DFT results

An In atom (bonded to 6 O; 2.78 Å from the defect) at interstitial H (charge +1; as a hydroxyl; nearest metals In at 2.5 Å, In at 2.6 Å, Zn at 2.7 Å, In at 2.8 Å and Zn at 2.9 Å) in amorphous In-Zn oxide (In:Zn = 2:1) was studied in LAK on r2SCAN geometries (remark: such values missed their lab check, which had only other elements; a learned potential made the glass), where its ¹¹⁵In C_Q equals 166 MHz.

Within DFT-r2SCAN, an In atom (bonded to 6 O at 2.11 to 2.24 Å) in amorphous In-Zn oxide (In:Zn = 5:1) (defect-free, quenched sample 7) (remark: such values missed their lab check, which had only other elements; a learned potential made the glass) is found to have a ¹¹⁵In C_Q of 116 MHz and an EFG asymmetry parameter η of 0.76.